Calculated properties

* protonolysis reaction PtF6(g) + PH3(g) → Pt(PH2)F5(g) + HF(g): ωB97X-D3(BJ) (remark: a species has a lower, rearranged form; a species is a high-lying triplet, not what would really form) reaction entropy at 298 K and 1 bar 28.4 J/(mol K), zero-point contribution to the reaction enthalpy -0.6 kJ/mol
* the reaction CHCHCCHCCH* + O* → CHCCHCCHC* + OH* on Rh(100): harmonic transition-state theory on optB88-vdW//rev-vdW-DF2 (remark: the same calculation in rev-vdW-DF2 missed its lab check on barriers) log10 of the forward rate constant in s⁻¹ (200 °C, per site at unit coverages) 0.5, log10 of the forward rate constant in s⁻¹ (300 °C, per site at unit coverages) 2.6, log10 of the forward rate constant in s⁻¹ (400 °C, per site at unit coverages) 4.1, log10 of the backward rate constant in s⁻¹ (300 °C, per site at unit coverages) 3.2
* amorphous Ga-Zn oxide (Ga:Zn = 1:2), O atom (bonded to 2 Ga and 2 Zn; 2.60 Å from the defect) at an O vacancy holding one H (charge -1; as H on metal; the missing O was bonded to 2 Ga and 1 Zn; nearest metals Zn at 1.8 Å, Ga at 1.9 Å, Ga at 2.1 Å, Zn at 2.7 Å and Ga at 3.4 Å): r²SCAN (remark: such values missed their lab check; a learned potential made the glass; metals trap two of the electrons, and in HSE06 such forms are almost never as stable as charge +1) quadrupole coupling C_Q of ¹⁷O 2.78 MHz, field-gradient asymmetry η 0.20
* otherwise H-terminated Si(110), reaction SnCl3* + H* → SnCl2* + HCl(g) (elimination from an adsorbed fragment; the group's Cl leaves with the other site's H, and its Sn atom bonds to that site) at two bonded surface atoms (Ge-SnCl3 and Ge-H), cell area 1.25 nm²: r²SCAN+rVV10 zero-point correction to the reaction energy (to the separated products) -0.05 eV
* interstitial fluorine near the interface between amorphous HfO2 and the underlying amorphous InGa3Zn2O8, 5.4 Å from interface 1 in a-InGa3Zn2O8, bonded to 1 Ga for q = +1 and to 2 Zn for q = -1: TASK (remark: one site in one model; a metastable level in HSE06; includes a wider rearrangement of the stack; involves a charge at which the stack's own anions bond to each other; the defect moves or rebonds away from this site; the same calculation in HSE06 missed its lab check) transition level above valence band of amorphous InGa3Zn2O8 (+1/0) 1.55 eV
* clean Si(111)-(2×2) adatom reconstruction, reaction PH2C(CH3)3(g) → PHC(CH3)3* + H* (dissociative adsorption; PHC(CH3)3 goes to the Si rest atom and H to the Si adatom) at an adatom and the nearest rest atom (bare Si and bare Si), 1.54 nm² supercell: transition-state theory on rev-vdW-DF2//r²SCAN+rVV10 (remark: r2SCAN+rVV10 missed its lab check on barriers; the path was followed in a higher electronic state; the surface has already gained unpaired spins) log10 of the rate constant of crossing the barrier in s⁻¹ (from the adsorbed state, 400 °C) 12.1, log10 of the rate constant of crossing the barrier in s⁻¹ (from the adsorbed state, 600 °C) 12.3, log10 of the rate constant of crossing the barrier in s⁻¹ (from the adsorbed state, 800 °C) 12.4, log10 of the rate constant of crossing the barrier in s⁻¹ (from the adsorbed state, 1000 °C) 12.5
* CdF2 surface with (111) orientation, reaction CdI* + F* + HI(g) → CdI2* + HF(g) at a top Cd atom (originally bonded to 7 F), 1.50 nm² supercell: RPBE//r²SCAN+rVV10 (remark: not checked against measurements; a state may be metastable) reaction energy of the ligand's uptake -0.70 eV
* RuCp2 adsorbed on Ru(10-15) precovered with 11.8 H per nm², 1.69 nm² cell: optB88-vdW//rev-vdW-DF2 (remark: the same calculation in rev-vdW-DF2 missed its lab check on clean surfaces; an adsorbate's ring lies on the surface, and has nearly left its metal; an adsorbed state may be short-lived; it binds differently on the clean surface) change in adsorption energy from the clean surface (positive if weaker) 1.32 eV
* amorphous indium gallium zinc oxide with an atomic ratio of In:Ga:Zn = 1:1:2, Zn atom (bonded to 4 O at 1.90 to 2.07 Å), defect-free, melt-quenched sample 7: r²SCAN with semicore states (remark: such values missed their lab check; a learned potential made the glass) quadrupole coupling C_Q of ⁶⁷Zn 32.7 MHz
* CH3CHCHC* → CH2CHCHC* + H* on Al/Cu-terminated η2-CuAl(001) (axes b < c < a): rev-vdW-DF2 (remark: not checked against measurements) reaction energy (each species adsorbed separately) 0.03 eV
* reaction TiCpCl3* → TiCpCl2* + Cl* on Si-terminated C54-TiSi2(111) precovered with 13.9 H per nm², supercell area of 1.36 nm²: r²SCAN+rVV10//rev-vdW-DF2 (remark: the same calculation in rev-vdW-DF2 missed its lab check on clean surfaces' barriers; the surface itself rearranges; may include a further rebuilding of the surface) activation barrier from the adsorbed reactant 0.87 eV, energy of the transition state relative to the gas-phase reactant 0.27 eV
* α-cristobalite SiO2(101) with a single-silanol density of 4.9 nm⁻², reaction O-SiH2(NHtBu)* + MeOH → O-SiH2(OMe)* + tBuNH2 (co-reactant's ligand exchange; following O-H* + SiH2(NHtBu)2 → O-SiH2(NHtBu)* + tBuNH2; the grafted Si is bonded to one O of the surface), cell area 1.63 nm²: HSE06-D3(BJ)//r²SCAN+rVV10 (remark: r2SCAN+rVV10 missed its lab check on barriers; a higher saddle may lie on the way; the by-product is still bonded; the saddle covers only part of the step) reverse barrier (from the adsorbed products) 0.18 eV
* O vacancy near the interface of HfO2 on SiO2 on Si(001), d = 0.1 Å into a-SiO2 from the second SiO2–HfO2 interface (#3), 3 Hf nearest neighbours: HSE06 (remark: one site in one model; this method missed its lab check) transition level above valence band of Si (+1/0) 0.36 eV, transition level below conduction band of Si (+1/0) 0.77 eV, transition level above valence band of amorphous HfO2 (+1/0) 3.58 eV, transition level below conduction band of amorphous HfO2 (+1/0) 1.98 eV, transition level above valence band of amorphous SiO2 (+1/0) 4.22 eV, transition level below conduction band of amorphous SiO2 (+1/0) 3.26 eV
* amorphous InGaO_x (In/Ga = 2/1), O atom (bonded to 3 In and 1 Ga; 3.96 Å from the defect) at interstitial H (charge -1; as a hydroxyl; nearest metals Ga at 2.4 Å, In at 2.5 Å, In at 2.7 Å, In at 2.9 Å and In at 3.0 Å): LAK on r²SCAN geometries (remark: such values missed their lab check; a learned potential made the glass; the structure isn't a minimum in HSE06; it may ionize in a larger cell; metals trap two of the electrons, and in HSE06 such forms are almost never as stable as charge +1) quadrupole coupling C_Q of ¹⁷O 3.50 MHz
* InP, Au atom occupying an In lattice site, most stable geometry for each charge state: r²SCAN isotropic principal value of the elastic dipole (positive if it expands the crystal) (charge -2, Fermi level at the valence band top) -2.9 eV
* amorphous indium gallium zinc oxide with an atomic ratio of In:Ga:Zn = 2:3:1, O atom (bonded to 1 In and 2 Ga; 2.16 Å from the defect) at interstitial H (charge -1; as a hydroxyl; nearest metals Ga at 2.6 Å, Ga at 2.6 Å, Ga at 2.8 Å, Ga at 3.4 Å and Zn at 3.4 Å): HSE06 on r²SCAN geometries (remark: such values missed their lab check; a learned potential made the glass; it may ionize in a larger cell; metals trap two of the electrons, and in HSE06 such forms are almost never as stable as charge +1) quadrupole coupling C_Q of ¹⁷O 4.12 MHz